First-principles data

DFT-r2SCAN run on NaSi2N3 [Cmc21, No. 36] finished: electron effective mass = 0.41 mₑ
r2SCAN+U+rVV10 run on In2CrSnBr6 [P-1, No. 2] finished: formation energy = -0.79 eV per atom
DFT-r2SCAN run on VMo2 [C2/m] finished: optical dielectric constant (real part, 633 nm) = -0.26, imaginary permittivity ε″ at 633 nm = 28
DFT-r2SCAN run on MgMnSb [P4/nmm, No. 129] finished: DOS at the Fermi level (SOC included) = 0.33 per eV per atom
DFT-r2SCAN run on Hf6NbIr5 [Cmmm, No. 65] finished: per-atom electron population of the occupied Hf(5d) states = 2.9, mean energy of the filled hafnium 5d states measured from the Fermi level = -3.23 eV, per-atom electron population of the occupied Nb(4d) states = 4.7, mean energy of the filled niobium 4d states measured from the Fermi level = -1.51 eV, per-atom electron population of the occupied Ir(5d) states = 7.9, mean energy of the filled iridium 5d states measured from the Fermi level = -3.58 eV
DFT-HSE06 run on C10H28ClN5O11S [C2, No. 5] finished: theoretical electronic band gap = 5.53 eV
DFT-r2SCAN run on La2CoIrN [P4/mmm, No. 123], 193Ir Mössbauer resonance finished: Ir isomer shift δ (vs. Ir metal) = 1.95 mm/s
DFT-r2SCAN run on CaRhAl5 [P4/mmm, No. 123] finished: hyperbolic window width = 0.00 eV, mean interband ε″ (800–2500 nm) = 31